r2SCAN gives an O atom (bonded to 3 In and 1 Zn; 3.37 Å from the defect) at an O vacancy with one H 4.2 Å away (charge -1; as H on metal; the missing O was bonded to 2 In and 1 Zn; the metals nearest to the vacant site are In at 1.6 Å, In at 1.8 Å, Zn at 2.2 Å, Zn at 2.6 Å and In at 3.4 Å) in amorphous InGaZnO4 of low density (5.24 g/cm³) (remark: not checked against measurements; a learned potential made the glass; metals trap two of the electrons, and in HSE06 such forms are almost never as stable as charge +1; without the cell's charged background, about 0.2 eV higher per unit of positive charge; with the core hole its sign may differ) an O 1s binding energy shift in the initial-state approximation, relative to the O mean in the pristine film of -0.72 eV and an initial-state contribution to the O 1s binding energy shift, referenced to the same atom with no defect present of -0.43 eV. PBEsol ΔSCF on r²SCAN+rVV10 geometries gives an O atom (bonded to C, and to 3 La of the surface) of intact adsorbed Mo(CO)6 on unfunctionalized (0001) face of hexagonal La2O3 (surface coverage 0.83 nm⁻²) (remark: its lab check passed, but had no case like this; the substrate's O line converged slowly; a bond of the surface opens; a little less sure, as it converged slowly) an O 1s CLS relative to the substrate component of 2.29 eV. HISS predicts that an O vacancy–H complex near the amorphous Al2O3/bixbyite In2O3(001) interface (distance from interface 1 into the amorphous Al2O3: 5.2 Å) (remark: one site in one model; one charge is only metastable; the passivant doesn't stay bonded at the defect; the defect moves or rebonds away from this site; includes a wider rearrangement of the stack; its depth differs with its charge; the same calculation in HSE06 missed its lab check) has an ε(+3/+2) above E_V of bixbyite In2O3 of 6.72 eV. B2GP-PLYP-D3(BJ)//ωB97X-D3(BJ) predicts that the gas-phase dissociation AsH(NEt2)2 → As(NEt2)2 + H (remark: not checked against measurements) has a dissociation energy at 0 K of 2.74 eV. r2SCAN predicts that Nb_Zr–Sr_Zr in m-ZrO2 (charge-state-specific ground-state geometry) (remark: not checked against measurements) has a lowest principal elastic dipole moment at charge -1 and E_F = E_v (positive sign: defect expands the lattice) of 7.2 eV, a middle eigenvalue of the elastic dipole tensor, charge state -1, E_F at the valence band maximum (positive for lattice expansion) of 10.1 eV and a highest principal component of the elastic dipole tensor, P_max (charge state -1, Fermi level at the valence band maximum, positive for expansion of the host) of 17.1 eV. ωB97M-V/SMD//B3LYP-D4 gives the second transition state in the aqueous oxidation of the Si-H bond of Si-H on the dimer of a nine-atom cage cut from Si(100) and capped with H (a cluster model of silicon) by H2O2 with NH3 (3 further explicit waters, etchant at 1 mol/L, its parts already together, multistep oxidation; at this point: H-O forms, Si-H breaks and O-O breaks) (remark: probably too high, as this functional overestimates saddles with a long O-O bond) a Si–H(leaving group) Wiberg bond index of 0.61, an intrinsic atomic orbital partial charge on the central silicon atom of 0.42 e and an IAO charge q(H) of the leaving atom of -0.08 e. HSE06 gives an N vacancy near the interface of SiO2 on Si3N4 (model 2) (6.3 Å from interface 2 in a-Si3N4, coordinated by 3 Si) (remark: one site in one model; this method missed its lab check) an energy of the vertical 0 → -1 charge transition level measured from the valence band edge of amorphous Si3N4 of 3.88 eV, a Franck-Condon relaxation energy in charge state -1 after the vertical transition from 0 of 1.27 eV, an energy of the vertical -1 → 0 charge transition level measured from the valence band edge of amorphous Si3N4 of 1.32 eV, a Franck-Condon relaxation energy in charge state 0 after the vertical transition from -1 of 1.29 eV and a total mass-weighted displacement, 0/-1 of 2.1 amu^½ Å. r²SCAN with HSE06 band edges gives Ge on As's site in Al8SbAs7 (F-43m) (an ordered alloy, on the 24g site with 4 Al neighbours at a mean 2.47 Å) (remark: this method missed its lab check) a highest thermodynamically stable charge state of 0.00 e and a lowest stable net charge of -1 e. HSE06 ΔSCF predicts that a Si atom (bonded to 3 O at 1.58 to 1.69 Å and 1 F at 1.61 Å; bonded to the added F; 0.3 Å into the amorphous SiO2 from the interface) at an O vacancy with added H and F (charge +2; 0.3 Å into the amorphous InGaZnO4 from the interface) in a stack of a-SiO2/a-InGaZnO4 stack (remark: atoms' shifts narrowly missed their lab check; one small model of the interface; includes a wider rearrangement of the stack; the frozen core made Si's shifts 12% too large in test molecules) has an E_B(Si 2p, with defect) − E_B(Si 2p, same atom without defect) of 1.58 eV. ωB97M-V//r²SCAN+rVV10 predicts that the ligand transfer F* + TiCl4 → Cl* + TiFCl3, which hands Cl to a top Cd atom (originally bonded to 7 F) on (111) facet of CdF2 (A = 1.50 nm² per surface cell) (remark: not checked against measurements) has an E_ads of the reactant prior to reaction (more negative = stronger binding) of -1.55 eV, an energy change of reaction, separated reactants to products after desorption of -1.00 eV, an energy of reaction from the isolated reactants to the adsorbed products, without desorption of -2.13 eV and a desorption energy (E_des) of the gas-phase product of 1.12 eV. r²SCAN+rVV10 gives a gain peak (mostly the bend of NH bonded to two Hf and Si) in the infrared difference spectrum (after less before, reacting groups only, field normal to the surface, 20 cm-1 line width) of the step N-H* + SiMe3(NMe2) → N-SiMe3* + HNMe2 on aminated monoclinic HfO2(001) bearing 3.8 μ-NH2 and 3.8 μ-OH per nm² (A_cell = 1.1 nm²) (remark: such values missed their lab check in r2SCAN+rVV10; the product may have lower forms) a band position (harmonic approximation) of 1133 cm-1. r²SCAN+rVV10//rev-vdW-DF2 gives the reaction Ni(dmap)2* → Ni(CH3N(CH3)CH2C(CH3)O)(dmap)* + H* on Al/Ni-terminated NiAl(110) precovered with 4.9 Al(CH3) per nm² (1.64 nm² cell, dmap: 1-dimethylamino-2-propoxide) (remark: the same calculation in rev-vdW-DF2 missed its lab check on clean surfaces' barriers; the barrier may be too high, as the path starts above the reactants' lowest state; the clean surface's cell may differ in width) an E_TS(covered) − E_TS(clean), both relative to the gas phase of 1.08 eV.